DFT results

TiNb2B6 in P6/mmm, No. 191 by DFT-r2SCAN -> compression modulus 283 GPa
HfZr3O8 in P-1 by DFT-r2SCAN -> compression modulus 193 GPa
CdZnAsCl in Pna21, No. 33 by DFT-r2SCAN -> compression modulus 35 GPa
Al4GeSb2Te in I-42m, No. 121 by r2SCAN+rVV10 -> compression modulus 57 GPa
AlMo6S8 in P1 by DFT-PBEsol -> compression modulus 91 GPa
Li2WO4 in P-1, No. 2 by DFT-r2SCAN -> compression modulus 52 GPa
Ta2W2C3 in I4/mmm by DFT-r2SCAN -> compression modulus 326 GPa
MgVS2 in R-3m, No. 166 by r2SCAN+rVV10 -> compression modulus 89 GPa
K2ZnTe2 in Ibam by r2SCAN+rVV10 -> compression modulus 21 GPa
Tm2TeO6 in P321, No. 150 by DFT-r2SCAN -> compression modulus 146 GPa
Bi2CdO6 in P-31m, No. 162 by DFT-r2SCAN -> compression modulus 108 GPa
LaGe3 in R-3m by DFT-r2SCAN -> compression modulus 70 GPa
Zn2BeTe3 in Cmc21, No. 36 by r2SCAN+rVV10 -> compression modulus 55 GPa
LiInO2 in I41/amd, No. 141 by r2SCAN+rVV10 -> compression modulus 113 GPa
YCu6O8Cl in Fm-3m, No. 225 by DFT-r2SCAN -> compression modulus 157 GPa
LiMgTiTaO6 in R3, No. 146 by DFT-r2SCAN -> compression modulus 152 GPa